Relaxed structures from a DFT study of interstitial C at the metastable form of the coincidence interface of NiAl(110) with N-terminated wurtzite AlN(000-1)

They can include metastable forms and reference structures, such as a clean host or a free molecule. Learned potentials proposed many of the starting structures, and made any amorphous part.

A slab (Al98CN44Ni54, net moment 6.8 μB), relaxed in r2SCAN with the first 38 atoms held:
197
Lattice="0 8.0993 0 -11.4542 0 0 0 0 35.63" pbc="T T F"
N -9.821 0.411 13.834
N -4.625 1.876 13.835
N -7.736 2.589 13.781
N -10.871 3.323 13.76
N -2.55 4.084 13.802
N -5.661 4.83 13.828
N -8.753 5.549 13.825
N -0.423 6.28 13.809
N -3.589 7.029 13.772
N -6.723 7.764 13.758
N -1.492 1.144 13.863
Al -2.197 5.852 14.303
Al -3.248 0.661 14.429
Al -6.376 1.395 14.372
Al -9.485 2.189 14.405
Al -10.5 5.042 14.375
Al -5.342 6.616 14.374
Al -1.157 2.929 14.454
Al -4.289 3.638 14.496
Al -7.391 4.315 14.469
Al -8.442 7.317 14.474
Al -0.1 8.026 14.504
Ni -9.312 3.598 16.742
Ni -6.408 7.71 16.663
Ni -3.569 7.716 16.778
Al -7.868 1.613 16.922
Al -4.984 1.639 16.898
Al -2.144 1.629 16.937
Ni -6.478 3.649 16.888
Ni -0.73 3.635 16.87
Ni -3.63 3.664 16.94
Ni -9.245 7.667 16.92
Al -10.753 1.602 16.951
Al -10.72 5.675 17.004
Al -7.865 5.667 16.959
Al -5.024 5.658 16.972
Al -2.141 5.668 17.018
Ni -0.677 7.699 16.954
N -6.366 1.45 6.546
N -4.283 3.671 6.541
N -10.532 5.139 6.514
N -0.119 8.079 6.5
N -3.243 0.728 6.624
N -9.49 2.199 6.629
N -1.164 2.924 6.631
N -7.407 4.399 6.618
N -2.197 5.879 6.639
N -5.324 6.611 6.552
N -8.446 7.353 6.626
Al -9.89 0.412 6.948
Al -1.443 1.11 6.947
Al -4.662 1.942 6.921
Al -5.611 4.864 6.919
Al -0.391 6.337 6.904
Al -6.646 7.802 6.928
Al -7.696 2.593 6.961
Al -10.859 3.439 6.965
Al -2.587 4.093 6.974
Al -8.842 5.564 6.952
Al -3.629 7.045 6.976
N -9.813 0.405 8.892
N -1.506 1.153 8.891
N -4.601 1.864 8.894
N -7.754 2.628 8.901
N -10.869 3.333 8.909
N -2.522 4.093 8.911
N -5.671 4.81 8.892
N -8.77 5.562 8.895
N -0.459 6.295 8.901
N -3.558 7.034 8.92
N -6.716 7.764 8.903
Al -3.238 0.702 9.441
Al -6.358 1.428 9.38
Al -9.488 2.158 9.433
Al -1.162 2.898 9.439
Al -4.287 3.633 9.395
Al -7.402 4.382 9.434
Al -10.53 5.114 9.389
Al -2.183 5.85 9.442
Al -5.333 6.575 9.38
Al -8.447 7.32 9.43
Al -0.121 8.058 9.394
N -6.363 1.452 11.326
N -9.49 2.177 11.346
N -4.291 3.659 11.337
N -10.521 5.129 11.337
N -5.331 6.599 11.326
N -8.465 7.338 11.348
N -0.123 8.087 11.344
N -3.239 0.724 11.365
N -1.17 2.917 11.353
N -7.407 4.394 11.354
N -2.196 5.866 11.37
Al -6.712 7.788 11.837
Al -9.833 0.425 11.902
Al -1.493 1.164 11.92
Al -4.625 1.907 11.886
Al -7.742 2.629 11.862
Al -10.872 3.365 11.854
Al -2.551 4.099 11.882
Al -5.661 4.844 11.889
Al -8.776 5.579 11.894
Al -0.437 6.321 11.872
Al -3.59 7.057 11.851
Ni -9.284 1.586 18.948
Ni -6.432 1.632 18.938
Al -10.712 3.634 18.892
Al -7.889 3.633 18.891
Al -5.028 3.646 18.931
Al -2.142 3.646 18.924
Al -10.715 7.689 18.943
Al -7.832 7.691 18.895
Al -5.022 7.703 18.858
Al -2.169 7.7 18.912
Ni -3.597 1.638 18.977
Ni -0.719 1.615 18.97
Ni -9.267 5.67 19.004
Ni -6.447 5.655 19.002
Ni -3.609 5.677 18.975
Ni -0.698 5.671 18.973
Al -7.863 1.614 20.945
Ni -9.295 3.642 20.945
Ni -0.695 3.644 20.935
Ni -6.43 7.695 20.944
Ni -3.593 7.695 20.94
Al -10.732 1.616 20.951
Al -5.017 1.618 20.968
Al -2.144 1.618 20.971
Ni -6.456 3.644 20.97
Ni -3.581 3.647 20.959
Al -10.727 5.666 20.977
Al -7.861 5.668 20.995
Al -5.019 5.671 20.995
Al -2.144 5.671 20.977
Ni -9.283 7.688 20.996
Ni -0.719 7.693 20.963
Ni -9.298 1.591 22.931
Ni -6.468 1.634 22.966
Ni -3.574 1.604 22.977
Ni -0.689 1.624 22.986
Al -10.698 3.644 23.011
Al -7.911 3.637 23.015
Al -4.999 3.638 22.964
Al -2.139 3.642 22.962
Ni -6.471 5.642 23.042
Ni -9.294 5.699 22.999
Ni -3.581 5.669 22.991
Ni -0.685 5.658 22.997
Al -10.732 7.691 22.995
Al -7.854 7.692 23.02
Al -5.031 7.686 22.994
Al -2.141 7.689 22.993
Ni -6.361 3.615 24.946
Al -10.697 1.641 24.975
Al -5.011 1.59 24.981
Al -2.143 1.605 24.983
Al -7.913 1.677 24.997
Ni -3.576 3.648 24.996
Ni -0.744 3.645 24.994
Al -10.688 5.642 25.019
Al -5.039 5.681 25.04
Al -2.139 5.69 24.979
Ni -3.614 7.688 25.026
Ni -0.656 7.695 25.031
Al -7.907 5.56 25.071
Ni -9.287 7.661 25.06
Ni -6.482 7.667 25.063
Ni -7.999 3.601 26.748
Al -10.654 3.647 26.904
Ni -9.332 1.554 26.993
Ni -6.443 1.645 26.956
Ni -3.58 1.625 26.986
Ni -0.682 1.635 26.973
Al -5.019 3.675 26.984
Al -2.141 3.665 27.001
Ni -3.557 5.714 26.967
Ni -0.681 5.686 26.958
Al -2.132 7.714 26.975
Al -10.68 7.694 27.149
Al -7.867 7.747 27.116
Al -5.088 7.709 27.134
Ni -9.219 5.706 27.202
Ni -6.587 5.67 27.192
C -7.894 4.735 28.22
Al -7.891 1.976 28.858
Ni -3.55 3.696 28.905
Ni -0.708 3.694 28.878
Ni -6.379 3.845 28.892
Ni -9.401 3.851 28.885
Ni -3.497 7.768 28.904
Ni -0.811 7.769 28.92
Al -5.003 1.7 29.038
Al -10.749 1.694 29.058
Al -2.141 1.697 29.126
Al -2.142 5.716 29.116
Al -10.873 5.763 29.102
Al -4.887 5.755 29.065

A slab (Al98N44Ni54, net moment 6.8 μB), relaxed in r2SCAN with the first 38 atoms held:
196
Lattice="0 8.0993 0 -11.4542 0 0 0 0 35.63" pbc="T T F"
N -9.821 0.411 13.834
N -4.625 1.876 13.835
N -7.736 2.589 13.781
N -10.871 3.323 13.76
N -2.55 4.084 13.802
N -5.661 4.83 13.828
N -8.753 5.549 13.825
N -0.423 6.28 13.809
N -3.589 7.029 13.772
N -6.723 7.764 13.758
N -1.492 1.144 13.863
Al -2.197 5.852 14.303
Al -3.248 0.661 14.429
Al -6.376 1.395 14.372
Al -9.485 2.189 14.405
Al -10.5 5.042 14.375
Al -5.342 6.616 14.374
Al -1.157 2.929 14.454
Al -4.289 3.638 14.496
Al -7.391 4.315 14.469
Al -8.442 7.317 14.474
Al -0.1 8.026 14.504
Ni -9.312 3.598 16.742
Ni -6.408 7.71 16.663
Ni -3.569 7.716 16.778
Al -7.868 1.613 16.922
Al -4.984 1.639 16.898
Al -2.144 1.629 16.937
Ni -6.478 3.649 16.888
Ni -0.73 3.635 16.87
Ni -3.63 3.664 16.94
Ni -9.245 7.667 16.92
Al -10.753 1.602 16.951
Al -10.72 5.675 17.004
Al -7.865 5.667 16.959
Al -5.024 5.658 16.972
Al -2.141 5.668 17.018
Ni -0.677 7.699 16.954
N -6.367 1.45 6.545
N -4.283 3.671 6.542
N -10.533 5.139 6.516
N -0.119 8.079 6.501
N -3.243 0.728 6.623
N -9.49 2.199 6.629
N -1.165 2.924 6.631
N -7.408 4.399 6.618
N -2.197 5.879 6.639
N -5.324 6.611 6.552
N -8.447 7.352 6.625
Al -9.89 0.412 6.948
Al -1.444 1.11 6.947
Al -4.662 1.941 6.921
Al -5.611 4.864 6.919
Al -0.391 6.337 6.905
Al -6.646 7.802 6.927
Al -7.696 2.594 6.961
Al -10.859 3.439 6.965
Al -2.587 4.093 6.974
Al -8.841 5.564 6.952
Al -3.629 7.045 6.976
N -9.813 0.405 8.892
N -1.506 1.153 8.892
N -4.601 1.864 8.894
N -7.754 2.628 8.901
N -10.869 3.333 8.91
N -2.522 4.093 8.912
N -5.671 4.809 8.892
N -8.77 5.562 8.895
N -0.459 6.295 8.902
N -3.558 7.034 8.92
N -6.716 7.764 8.903
Al -3.238 0.702 9.441
Al -6.358 1.427 9.38
Al -9.488 2.158 9.433
Al -1.162 2.898 9.439
Al -4.287 3.633 9.395
Al -7.402 4.382 9.434
Al -10.53 5.114 9.389
Al -2.183 5.85 9.442
Al -5.333 6.575 9.38
Al -8.447 7.32 9.43
Al -0.121 8.058 9.394
N -6.363 1.452 11.326
N -9.49 2.177 11.346
N -4.291 3.659 11.337
N -10.521 5.129 11.338
N -5.331 6.599 11.326
N -8.465 7.338 11.348
N -0.123 8.087 11.344
N -3.239 0.724 11.365
N -1.17 2.917 11.353
N -7.407 4.394 11.354
N -2.197 5.866 11.37
Al -6.712 7.788 11.837
Al -9.833 0.425 11.902
Al -1.493 1.164 11.92
Al -4.625 1.907 11.886
Al -7.742 2.629 11.862
Al -10.872 3.365 11.854
Al -2.551 4.099 11.882
Al -5.661 4.844 11.888
Al -8.776 5.579 11.894
Al -0.437 6.321 11.871
Al -3.59 7.057 11.851
Ni -6.431 1.634 18.943
Al -10.712 3.635 18.889
Al -7.889 3.633 18.887
Al -5.028 3.647 18.929
Al -2.144 3.649 18.925
Al -10.715 7.692 18.942
Al -7.832 7.693 18.893
Al -5.023 7.706 18.858
Al -2.169 7.703 18.914
Ni -9.283 1.586 18.953
Ni -3.599 1.64 18.981
Ni -0.72 1.618 18.973
Ni -9.266 5.67 18.997
Ni -6.447 5.655 18.994
Ni -3.61 5.679 18.977
Ni -0.698 5.673 18.974
Ni -9.292 3.644 20.932
Ni -0.69 3.647 20.932
Ni -6.433 7.701 20.939
Ni -3.597 7.701 20.942
Al -10.725 1.62 20.957
Al -7.861 1.619 20.957
Al -5.026 1.622 20.979
Al -2.145 1.622 20.97
Ni -6.459 3.648 20.959
Ni -3.589 3.65 20.959
Al -10.722 5.671 20.974
Al -7.861 5.675 20.991
Al -5.025 5.676 20.992
Al -2.144 5.675 20.975
Ni -9.279 7.695 20.992
Ni -0.716 7.698 20.963
Al -2.137 3.647 22.949
Ni -9.29 1.601 22.958
Ni -6.482 1.647 23.008
Ni -3.577 1.611 22.975
Ni -0.683 1.625 22.978
Al -10.692 3.648 23.009
Al -5.012 3.646 22.967
Al -7.908 3.65 23.007
Ni -9.288 5.708 22.991
Ni -6.479 5.655 23.036
Ni -3.589 5.677 22.984
Ni -0.676 5.665 22.991
Al -10.724 7.696 22.995
Al -7.856 7.7 23.023
Al -5.039 7.696 22.994
Al -2.14 7.692 22.987
Al -10.702 1.628 24.978
Al -5.014 1.595 24.987
Al -2.138 1.6 24.975
Ni -6.376 3.633 24.973
Ni -3.565 3.643 24.97
Ni -0.747 3.64 24.977
Al -10.684 5.646 25.013
Al -5.036 5.688 25.024
Al -2.139 5.684 24.967
Ni -3.611 7.689 25.015
Ni -0.653 7.685 25.025
Al -7.932 1.748 25.051
Al -7.919 5.544 25.083
Ni -9.269 7.684 25.073
Ni -6.497 7.691 25.071
Al -10.641 3.626 26.855
Al -4.989 3.639 26.942
Ni -7.93 3.662 26.933
Ni -9.313 1.543 27.022
Ni -6.451 1.619 26.978
Ni -3.574 1.595 26.979
Ni -0.679 1.611 26.967
Al -2.139 3.642 26.981
Ni -3.553 5.702 26.963
Ni -0.702 5.673 26.954
Al -2.131 7.699 26.963
Ni -6.475 5.629 27.057
Ni -9.282 5.66 27.103
Al -10.676 7.674 27.136
Al -5.08 7.691 27.116
Al -7.862 7.659 27.151
Ni -9.524 3.725 28.843
Ni -6.26 3.718 28.827
Al -7.89 2.023 28.869
Ni -3.542 3.679 28.89
Ni -0.726 3.679 28.861
Ni -3.495 7.733 28.898
Ni -0.811 7.735 28.908
Al -4.977 1.661 29.049
Al -4.939 5.724 29.035
Al -10.777 1.66 29.07
Al -2.139 1.673 29.116
Al -10.825 5.724 29.066
Al -2.143 5.688 29.112

A slab (Al98N44Ni54, net moment 6.8 μB), relaxed in r2SCAN with the first 38 atoms held:
196
Lattice="0 8.0993 0 -11.4542 0 0 0 0 35.63" pbc="T T F"
N -9.821 0.411 13.834
N -4.625 1.876 13.835
N -7.736 2.589 13.781
N -10.871 3.323 13.76
N -2.55 4.084 13.802
N -5.661 4.83 13.828
N -8.753 5.549 13.825
N -0.423 6.28 13.809
N -3.589 7.029 13.772
N -6.723 7.764 13.758
N -1.492 1.144 13.863
Al -2.197 5.852 14.303
Al -3.248 0.661 14.429
Al -6.376 1.395 14.372
Al -9.485 2.189 14.405
Al -10.5 5.042 14.375
Al -5.342 6.616 14.374
Al -1.157 2.929 14.454
Al -4.289 3.638 14.496
Al -7.391 4.315 14.469
Al -8.442 7.317 14.474
Al -0.1 8.026 14.504
Ni -9.312 3.598 16.742
Ni -6.408 7.71 16.663
Ni -3.569 7.716 16.778
Al -7.868 1.613 16.922
Al -4.984 1.639 16.898
Al -2.144 1.629 16.937
Ni -6.478 3.649 16.888
Ni -0.73 3.635 16.87
Ni -3.63 3.664 16.94
Ni -9.245 7.667 16.92
Al -10.753 1.602 16.951
Al -10.72 5.675 17.004
Al -7.865 5.667 16.959
Al -5.024 5.658 16.972
Al -2.141 5.668 17.018
Ni -0.677 7.699 16.954
N -6.366 1.45 6.547
N -4.283 3.671 6.539
N -10.531 5.139 6.513
N -0.118 8.079 6.499
N -3.242 0.728 6.622
N -9.49 2.199 6.628
N -1.164 2.924 6.63
N -7.407 4.4 6.616
N -2.197 5.879 6.638
N -5.323 6.611 6.55
N -8.446 7.353 6.625
Al -9.89 0.413 6.947
Al -1.443 1.111 6.945
Al -4.661 1.942 6.921
Al -5.61 4.865 6.917
Al -0.39 6.337 6.903
Al -6.646 7.801 6.927
Al -7.697 2.595 6.96
Al -10.858 3.439 6.964
Al -2.587 4.093 6.973
Al -8.841 5.564 6.952
Al -3.629 7.044 6.975
N -9.813 0.405 8.892
N -1.506 1.153 8.89
N -4.602 1.865 8.894
N -7.754 2.628 8.9
N -10.869 3.333 8.909
N -2.523 4.093 8.911
N -5.671 4.81 8.89
N -8.77 5.562 8.895
N -0.459 6.295 8.899
N -3.558 7.034 8.919
N -6.716 7.764 8.902
Al -3.238 0.702 9.441
Al -6.358 1.428 9.38
Al -9.488 2.159 9.432
Al -1.163 2.898 9.439
Al -4.288 3.633 9.394
Al -7.402 4.382 9.434
Al -10.53 5.115 9.389
Al -2.183 5.85 9.441
Al -5.333 6.575 9.38
Al -8.447 7.32 9.431
Al -0.121 8.058 9.393
N -6.363 1.452 11.325
N -9.49 2.178 11.345
N -4.291 3.659 11.336
N -10.521 5.129 11.337
N -5.331 6.599 11.325
N -8.465 7.338 11.348
N -0.123 8.086 11.343
N -3.239 0.724 11.365
N -1.17 2.917 11.352
N -7.407 4.394 11.354
N -2.196 5.866 11.37
Al -6.712 7.788 11.837
Al -9.833 0.425 11.902
Al -1.493 1.164 11.92
Al -4.625 1.907 11.886
Al -7.742 2.629 11.862
Al -10.872 3.365 11.854
Al -2.551 4.099 11.882
Al -5.661 4.844 11.888
Al -8.776 5.579 11.893
Al -0.437 6.321 11.872
Al -3.59 7.057 11.851
Ni -6.433 1.637 18.95
Al -10.717 3.636 18.891
Al -7.885 3.635 18.888
Al -5.026 3.649 18.93
Al -2.145 3.65 18.925
Al -10.714 7.694 18.941
Al -7.834 7.695 18.892
Al -5.024 7.708 18.854
Al -2.17 7.705 18.911
Ni -9.284 1.593 18.951
Ni -3.597 1.642 18.98
Ni -0.718 1.619 18.977
Ni -9.267 5.668 18.989
Ni -6.449 5.657 18.996
Ni -3.61 5.682 18.973
Ni -0.697 5.676 18.976
Ni -9.293 3.647 20.922
Ni -0.703 3.651 20.937
Ni -6.434 7.706 20.933
Ni -3.597 7.704 20.935
Al -10.725 1.625 20.966
Al -7.865 1.625 20.967
Al -5.017 1.627 20.977
Al -2.152 1.627 20.972
Ni -6.448 3.651 20.961
Ni -3.586 3.654 20.968
Al -10.721 5.675 20.978
Al -7.867 5.678 20.994
Al -5.019 5.68 20.986
Al -2.149 5.679 20.972
Ni -9.281 7.704 20.974
Ni -0.717 7.701 20.957
Ni -9.293 1.625 22.988
Ni -6.445 1.639 22.995
Ni -3.579 1.631 22.996
Ni -0.714 1.619 22.976
Al -10.726 3.654 22.974
Al -7.885 3.656 22.978
Al -5.019 3.652 22.989
Al -2.126 3.654 22.98
Ni -9.295 5.697 23.012
Ni -6.447 5.67 23.015
Ni -3.587 5.672 22.986
Ni -0.703 5.686 22.982
Al -10.724 7.704 22.986
Al -7.856 7.704 23.006
Al -5.022 7.703 22.994
Al -2.157 7.701 22.987
Al -10.735 1.621 24.989
Al -5.024 1.617 25.016
Al -2.131 1.626 24.995
Al -7.869 1.655 25.024
Ni -9.321 3.64 25
Ni -6.453 3.643 24.998
Ni -3.574 3.649 24.984
Ni -0.669 3.654 25.034
Al -7.869 5.642 25.049
Al -10.713 5.677 25.021
Al -5.032 5.684 25.029
Al -2.145 5.68 24.969
Ni -9.281 7.697 25.04
Ni -3.61 7.705 25.037
Ni -0.68 7.698 25.012
Ni -6.461 7.699 25.066
Ni -9.298 1.57 26.95
Al -4.998 3.648 26.947
Ni -6.502 1.644 27.04
Ni -3.571 1.606 26.994
Ni -0.667 1.64 27.008
Al -2.148 3.647 26.98
Ni -7.924 3.71 27.021
Ni -9.29 5.703 27.02
Ni -3.555 5.707 26.971
Ni -0.725 5.669 26.952
Al -2.124 7.712 26.976
Al -10.571 3.644 27.146
Ni -6.482 5.644 27.072
Al -10.685 7.697 27.113
Al -7.873 7.677 27.137
Al -5.094 7.706 27.135
Ni -6.237 3.676 28.844
Al -8.097 2.216 28.889
Ni -3.546 3.663 28.899
Ni -0.795 3.662 28.879
Ni -3.498 7.722 28.901
Ni -0.807 7.711 28.918
Al -10.847 5.693 28.974
Al -4.942 5.702 29.041
Al -10.77 1.611 29.09
Al -4.98 1.649 29.062
Al -2.145 1.651 29.144
Al -2.158 5.677 29.143

A slab (Al98N44Ni54, net moment 5.9 μB), relaxed in r2SCAN with the first 38 atoms held:
196
Lattice="0 8.0993 0 -11.4542 0 0 0 0 35.63" pbc="T T F"
N -9.821 0.411 13.834
N -4.625 1.876 13.835
N -7.736 2.589 13.781
N -10.871 3.323 13.76
N -2.55 4.084 13.802
N -5.661 4.83 13.828
N -8.753 5.549 13.825
N -0.423 6.28 13.809
N -3.589 7.029 13.772
N -6.723 7.764 13.758
N -1.492 1.144 13.863
Al -2.197 5.852 14.303
Al -3.248 0.661 14.429
Al -6.376 1.395 14.372
Al -9.485 2.189 14.405
Al -10.5 5.042 14.375
Al -5.342 6.616 14.374
Al -1.157 2.929 14.454
Al -4.289 3.638 14.496
Al -7.391 4.315 14.469
Al -8.442 7.317 14.474
Al -0.1 8.026 14.504
Ni -9.312 3.598 16.742
Ni -6.408 7.71 16.663
Ni -3.569 7.716 16.778
Al -7.868 1.613 16.922
Al -4.984 1.639 16.898
Al -2.144 1.629 16.937
Ni -6.478 3.649 16.888
Ni -0.73 3.635 16.87
Ni -3.63 3.664 16.94
Ni -9.245 7.667 16.92
Al -10.753 1.602 16.951
Al -10.72 5.675 17.004
Al -7.865 5.667 16.959
Al -5.024 5.658 16.972
Al -2.141 5.668 17.018
Ni -0.677 7.699 16.954
N -6.366 1.45 6.546
N -4.283 3.671 6.541
N -10.532 5.139 6.515
N -0.119 8.079 6.5
N -3.243 0.728 6.624
N -9.49 2.199 6.629
N -1.165 2.924 6.631
N -7.407 4.399 6.618
N -2.197 5.879 6.639
N -5.324 6.611 6.551
N -8.446 7.353 6.625
Al -9.89 0.412 6.948
Al -1.443 1.11 6.947
Al -4.662 1.942 6.921
Al -5.611 4.864 6.919
Al -0.391 6.337 6.904
Al -6.646 7.802 6.928
Al -7.696 2.593 6.962
Al -10.859 3.439 6.965
Al -2.587 4.093 6.973
Al -8.841 5.564 6.952
Al -3.629 7.045 6.976
N -9.813 0.405 8.892
N -1.506 1.153 8.892
N -4.601 1.864 8.894
N -7.754 2.627 8.901
N -10.869 3.333 8.91
N -2.522 4.093 8.911
N -5.671 4.809 8.892
N -8.77 5.562 8.895
N -0.459 6.295 8.902
N -3.558 7.034 8.92
N -6.716 7.764 8.903
Al -3.238 0.702 9.441
Al -6.358 1.427 9.38
Al -9.488 2.158 9.433
Al -1.162 2.898 9.439
Al -4.287 3.633 9.395
Al -7.402 4.382 9.434
Al -10.53 5.114 9.389
Al -2.183 5.85 9.442
Al -5.333 6.575 9.38
Al -8.447 7.32 9.43
Al -0.121 8.058 9.394
N -6.363 1.452 11.326
N -9.49 2.177 11.346
N -4.291 3.659 11.337
N -10.521 5.129 11.338
N -5.331 6.599 11.326
N -8.465 7.338 11.348
N -0.123 8.086 11.344
N -3.239 0.723 11.365
N -1.17 2.917 11.353
N -7.407 4.394 11.354
N -2.197 5.866 11.37
Al -6.712 7.788 11.838
Al -9.833 0.425 11.903
Al -1.493 1.164 11.92
Al -4.625 1.907 11.886
Al -7.742 2.629 11.862
Al -10.872 3.365 11.854
Al -2.551 4.099 11.882
Al -5.661 4.844 11.888
Al -8.776 5.579 11.894
Al -0.437 6.321 11.872
Al -3.59 7.057 11.851
Ni -6.431 1.632 18.947
Al -10.714 3.632 18.892
Al -7.89 3.631 18.888
Al -5.027 3.644 18.928
Al -2.142 3.645 18.925
Al -10.717 7.69 18.943
Al -7.831 7.692 18.894
Al -5.022 7.704 18.859
Al -2.17 7.7 18.913
Ni -9.284 1.583 18.956
Ni -3.597 1.636 18.981
Ni -0.72 1.614 18.974
Ni -9.268 5.671 18.993
Ni -6.445 5.653 18.992
Ni -3.609 5.675 18.974
Ni -0.7 5.67 18.971
Ni -9.293 3.638 20.936
Ni -0.697 3.641 20.938
Ni -6.429 7.695 20.944
Ni -3.595 7.697 20.943
Al -10.727 1.616 20.96
Al -7.861 1.613 20.96
Al -5.021 1.616 20.98
Al -2.147 1.617 20.978
Ni -6.456 3.641 20.955
Ni -3.583 3.644 20.958
Al -10.73 5.664 20.968
Al -7.859 5.668 20.982
Al -5.018 5.672 20.988
Al -2.146 5.67 20.976
Ni -9.282 7.689 20.992
Ni -0.722 7.693 20.961
Ni -9.29 1.58 22.966
Ni -6.472 1.635 23.007
Ni -3.584 1.607 22.992
Ni -0.687 1.624 22.986
Al -10.695 3.64 23.006
Al -7.911 3.639 23.002
Al -5.004 3.639 22.956
Al -2.134 3.641 22.966
Ni -6.465 5.645 23.016
Ni -9.294 5.703 22.967
Ni -3.586 5.672 22.992
Ni -0.687 5.657 22.992
Al -10.733 7.691 22.99
Al -7.85 7.692 23.016
Al -5.035 7.691 23.004
Al -2.146 7.689 22.99
Ni -6.36 3.638 24.938
Al -5.038 1.585 25.023
Al -2.138 1.599 24.981
Al -10.693 1.656 24.99
Al -7.919 1.738 25.049
Ni -3.582 3.636 24.974
Ni -0.729 3.635 25.012
Al -10.697 5.617 24.99
Al -7.905 5.557 25.023
Al -5.039 5.692 25.031
Al -2.139 5.675 24.982
Ni -9.28 7.688 25.047
Ni -3.612 7.688 25.034
Ni -0.662 7.687 25.012
Ni -6.511 7.694 25.089
Ni -7.978 3.657 26.799
Al -5.014 3.63 26.941
Ni -9.317 1.492 27.004
Ni -3.563 1.576 26.982
Ni -0.662 1.644 26.961
Al -2.164 3.632 26.971
Ni -0.671 5.618 26.975
Ni -3.563 5.69 26.98
Ni -9.301 5.768 26.95
Al -2.117 7.684 26.969
Ni -6.524 1.629 27.064
Al -10.507 3.632 27.064
Ni -6.521 5.621 27.062
Al -10.722 7.672 27.103
Al -5.101 7.684 27.129
Al -7.869 7.668 27.19
Ni -0.775 3.625 28.824
Al -8.195 2.405 28.87
Ni -3.562 3.632 28.883
Ni -6.214 3.655 28.873
Ni -8.312 4.891 28.852
Ni -3.501 7.681 28.896
Ni -0.817 7.658 28.911
Al -10.804 1.562 29.045
Al -4.975 1.603 29.046
Al -10.713 5.643 29.02
Al -4.972 5.684 29.049
Al -2.137 1.619 29.124
Al -2.138 5.629 29.115
